[hybrid DFT (HSE06)] Th4CmO10 (I4/mmm): theoretical least direct gap = 1.23 eV, theoretical band gap with spin-orbit coupling = 1.26 eV
[r2SCAN+rVV10] C14H12BBrF4O2 (P-1): hole mass (at 5° from [1−1−1]) = 5.4 m_e, hole mass (at 9° from a) = 9.5 m_e, hole mass (at 6° from [01−1]) = 39 m_e
[DFT (r2SCAN)] Zr3Nb2Ge3 (P63/mcm): field gradient Vzz (Zr) = -5.26 ×10²¹ V/m², field gradient's asymmetry (Zr) = 0.35, quadrupole coupling size (Zr) = 22.4 MHz, highest NQR line (Zr) = 6.55 MHz, field gradient Vzz (Nb) = -4.40 ×10²¹ V/m², field gradient's asymmetry (Nb) = 0.00
[DFT (r2SCAN)] HfTi4Fe5 (P4/mmm): reflectance (450 nm) = 60 %, reflectance (550 nm) = 58 %, reflectance (633 nm) = 59 %, reflectance (650 nm) = 58 %
[DFT (r2SCAN)] TlRh(SO4)2 (C2/m): quadrupole coupling size (S) = 4.30 MHz, highest NQR line (S) = 2.17 MHz
[hybrid DFT (HSE06)] ZrP2Se6 (R3): theoretical band gap = 2.26 eV
[DFT (r2SCAN)] CaMnFeP2 (I-4m2): electrons per atom (filled shells, Mn 3d) = 5.8, band centre from the Fermi level (filled shells, Mn 3d) = -3.25 eV, electrons per atom (filled shells, Fe 3d) = 6.9, band centre from the Fermi level (filled shells, Fe 3d) = -2.64 eV, electrons per atom (filled shells, P 3p) = 4.2, band centre from the Fermi level (filled shells, P 3p) = -4.17 eV
[r2SCAN+rVV10] Sr2Ag4InBi3 (P-4m2): interband ε2 (0.5 eV) = 51, interband ε2 (0.75 eV) = 25, interband ε2 (1 eV) = 20, interband ε2 (1.25 eV) = 16, interband ε2 (1.5 eV) = 14, interband ε2 (2 eV) = 13